Formula; System; Theory; Remark; Result
amorphous SiO₂ with 4.1×10¹⁴ OH/cm²; pentanenitrile adsorbed, 1.45 nm² supercell, gas pressure 10 Pa; transition-state theory on ωB97M-V//r2SCAN+rVV10; "not checked against measurements; one patch of a glass that a learned potential made; the slab has a lower form"; log10 of the equilibrium fractional coverage by the intact molecule, ignoring reactions (250 °C) -2.8
clean Mo(110); "HfCl4 adsorbed on a full inhibitor layer of trimethoxy(propyl)silane (bound by Si(nPr)(OMe)3 → SiC5H13O2* + CH2O* + ½ H2; 2.0 per nm²), 1.54 nm² supercell, gas pressure 10 Pa"; transition-state theory on optB88-vdW//r2SCAN+rVV10; "not checked against measurements; it binds more strongly between the inhibitors; with estimated vibrations"; log10 of the equilibrium fractional coverage by the intact molecule, ignoring reactions (250 °C) -7.4
a-Si₃N₄ with 4.3 NH₂/nm² and 4.3 NH/nm²; "MoO2Br2 adsorbed on a full inhibitor layer of acetic acid (bound by AcOH + NH2* → C2H3O2* + NH3; 4.3 per nm²), 1.16 nm² supercell, gas pressure 10 Pa"; transition-state theory on optB88-vdW//r2SCAN+rVV10; "not checked against measurements; one patch of a glass that a learned potential made; the slab has a lower form; with estimated vibrations"; log10 of the equilibrium fractional coverage by the intact molecule, ignoring reactions (400 °C) -6.0
bare W(110); "MoCl5 adsorbed on a full inhibitor layer of benzaldehyde (bound by benzaldehyde → C7H5O* + ½ H2; 2.0 per nm²), less one molecule per cell,, 1.48 nm² cell, gas at 10 Pa"; transition-state theory on optB88-vdW//r2SCAN+rVV10; "not checked against measurements; with estimated vibrations"; log10 of the equilibrium fractional coverage by the intact molecule, ignoring reactions (400 °C) 0.0
clean Ru(0001); "dicarbonyl(cyclopentadienyl)(ethyl)ruthenium adsorbed on a full inhibitor layer of bis(dimethylamino)dimethylsilane (bound by SiMe2(NMe2)2 → SiC6H17N2* + ½ H2; 1.9 per nm²), less one molecule per cell,, 1.57 nm² supercell, gas pressure 10 Pa"; transition-state theory on optB88-vdW//r2SCAN+rVV10; "not checked against measurements; with estimated vibrations"; log10 of the equilibrium fractional coverage by the intact molecule, ignoring reactions (250 °C) 0.0
Cu2O(100) with 5.6 bridging OH per nm² (a model of copper's native oxide); tetrakis(tert-butoxo)hafnium adsorbed, 1.43 nm² cell, gas at 10 Pa; transition-state theory on optB88-vdW//r2SCAN+rVV10; "not checked against measurements; crowded by its periodic images; includes a rearrangement of the surface"; log10 of the equilibrium fractional coverage by the intact molecule, ignoring reactions (250 °C) -5.7
TiN(111) ending in a complete oxygen layer at the would-be nitrogen sites, with every third O atom bonded to H; butylphosphonic acid adsorbed, 0.93 nm² supercell, gas pressure 10 Pa; transition-state theory on optB88-vdW//r2SCAN+rVV10; not checked against measurements; log10 of the equilibrium fractional coverage by the intact molecule, ignoring reactions (250 °C) -0.3
amorphous Al2O3 with 7.2 OH per nm²; "H2 adsorbed on a full inhibitor layer of pivalic acid (bound by tBuCOOH + OH* → C5H9O2* + H2O; 3.6 per nm²), 1.11 nm² cell, gas at 10 Pa"; transition-state theory on rev-vdW-DF2//r2SCAN+rVV10; "r2SCAN+rVV10 missed its lab check on layers' densities and losses; one patch of a glass that a learned potential made; the slab has a lower form"; log10 of the equilibrium fractional coverage by the intact molecule, ignoring reactions (250 °C) -7.1
clean Cu(111); "HfCl4 adsorbed on a full inhibitor layer of HCOOH (bound by HCOOH → CHO2* + ½ H2; 6.7 per nm²), 1.48 nm² supercell, gas pressure 10 Pa"; transition-state theory on optB88-vdW//r2SCAN+rVV10; "not checked against measurements; the inhibitors move aside, over an unknown barrier; with estimated vibrations"; log10 of the equilibrium fractional coverage by the intact molecule, ignoring reactions (250 °C) 0.0
amorphous HfO2 with 6.7 OH per nm²; "tetrakis(ethylmethylamido)hafnium adsorbed on a full inhibitor layer of acetylacetone (enol) (bound by Hacac + OH* → C5H7O2* + H2O; 3.3 per nm²), less one molecule per cell,, 1.19 nm² cell, gas at 10 Pa"; transition-state theory on ωB97M-V//r2SCAN+rVV10; "not checked against measurements; crowded by its periodic images; one patch of a glass that a learned potential made; with estimated vibrations"; log10 of the equilibrium fractional coverage by the intact molecule, ignoring reactions (250 °C) -6.6